r2SCAN gives Zr₃NiCu₂Al₃ (101̄0) (P6̄2m, #189) (16.9 Å thick film) a density of states within about 0.2 eV of the Fermi level of 0.557 states/eV per atom.
r2SCAN predicts that Nb₂MnSi₂ (100) (P4/mbm, #127) (9.5 Å thick film) (remark: not the ground state) has a density of states within about 0.2 eV of the Fermi level of 0.683 states/eV per atom, a spin polarisation near the Fermi level of 1.03 % and a largest spin moment on one atom of 3.823 μB.
MS0 gives LaIr₄B₄ (001) (P4₂/n, #86) (7.9 Å thick film) a density of states within about 0.2 eV of the Fermi level of 0.386 states/eV per atom.
HISS predicts that BaPdAs (112̄0) (P6̄m2, #187) (4.3 Å thick film) (remark: doubtful) has a density of states within about 0.2 eV of the Fermi level of 0.648 states/eV per atom.
TM gives a film with its surfaces parallel to the (110) planes of TiIrO₄ (~9 Å slab cut parallel to {100} of the tetragonal parent structure, with Se occupying the outermost O sites) a density of states within about 0.2 eV of the Fermi level of 0.472 states/eV per atom.
HSEsol predicts that Hf₂Rh₂In (100) (P4/mbm, #127) (11.3 Å thick film) (remark: doubtful) has a density of states within about 0.2 eV of the Fermi level of 0.376 states/eV per atom.
HSE06 predicts that VPd (110) (P4/mmm, #123) (3.8 Å thick film) has a density of states within about 0.2 eV of the Fermi level of 0.859 states/eV per atom.
r2SCAN gives WPd₄ (101̄1) (R3̄m, #166) (9.5 Å thick film) a density of states within about 0.2 eV of the Fermi level of 1.226 states/eV per atom.
PBEsol gives YRh₂Zn₄ (100) (P4₂/mnm, #136) (11.0 Å thick film) a density of states within about 0.2 eV of the Fermi level of 0.354 states/eV per atom.
r2SCAN gives half-Heusler ZrNiBi (110) (11.0 Å thick film) a density of states within about 0.2 eV of the Fermi level of 0.483 states/eV per atom.
r2SCAN+rVV10 gives LaRhNiAl₂ (P4/nmm, #129) a density of states within about 0.2 eV of the Fermi level of 0.579 states/eV per atom.
r2SCAN gives AuBi₂Sb (101̄0) (R3̄m, #166) (5.0 Å thick film) a density of states within about 0.2 eV of the Fermi level of 0.238 states/eV per atom.